DFT results

r²SCAN+rVV10 gives hexagonal MoTe2(0001) on a hexagonal MoS2(0001) substrate a work of separation of 0.306 J m⁻², a shortest interatomic distance across the interface of 3.64 angstrom and a potential step due to the interface dipole of -0.121 eV.

r²SCAN+rVV10 predicts that tetragonal FePt(101) on a rhombohedral RhF3(11-20) substrate (remark: this method failed a lab check: work of separation) has a work of separation of 2.52 J m⁻².